Computed values

DFT-r2SCAN run on GaIn2AlO4F4 [No. 8] (remark: doubtful: the cell and its end members may not have kept one structure) finished: energy relative to the composition-weighted average of AlGa3O4F4 and AlIn3O4F4 in their P3m1 forms = 25.87 meV/atom